At the GGA-PBE level, TiSi2TaC4 in P3m1 (+0.8% biaxial strain in the (11-20) plane) shows a length of lattice vector a of 3.225 Å, a lattice parameter c of 11.00 Å, a crystallographic density Dx of 5.613 g/cm^3, an average distance from each atom to its closest neighbor of 1.961 Å, a minimum first-shell coordination distance d_min of Ti of 2.007 Å and a longest Ti–X distance (X = first-shell neighbor) of 2.140 Å.
At the GGA-PBEsol level, MoW2O9 in Cmmm shows a length of lattice vector a of 7.393 Å, a b lattice parameter of 12.77 Å, a lattice parameter c of 3.796 Å, a crystallographic density Dx of 5.629 g/cm^3, an average distance from each atom to its closest neighbor of 1.898 Å and a minimum first-shell coordination distance d_min of O of 1.895 Å.
At the r²SCAN level, YLu3Ni4Sb4 in P-43m (at 6 GPa) shows a length of lattice vector a of 6.145 Å, a crystallographic density Dx of 9.559 g/cm^3, an average distance from each atom to its closest neighbor of 2.654 Å, a minimum first-shell coordination distance d_min of Lu of 2.654 Å, a longest Lu–X distance (X = first-shell neighbor) of 2.654 Å and a change in cell volume of -5.035 %.
According to GGA-PBE, Sm2NiAlO6 in P4/mmm (at 4.5 GPa) has a length of lattice vector a of 3.754 Å, a lattice parameter c of 7.435 Å, a crystallographic density Dx of 7.645 g/cm^3, an average distance from each atom to its closest neighbor of 2.018 Å and a mean bond length between the Ni site and its 6 nearest neighbours of 1.868 Å.